Mn2Fe3Pd [C2/m] / DFT-HSE06 / net spin moment: 2.74 Bohr magnetons per atom
YRh2GaSi(100) surface [P4/nmm], 8.1 Å film / r2SCAN+SOC (remark: doubtful: it includes the strain energy of another functional's geometry) / surface energy per unit area: 1.62 J m-2
Y2Ni2O5 [P4_2/m] / DFT-HSE06 / formation energy per atom: -2.60 eV per atom
ordered W0.5Mo0.5Ge2(110) surface [P4/mmm], 9.3 Å film / DFT-HSE06 / electronic density of states near the Fermi level (within about 0.2 eV): 0.441 states/eV per atom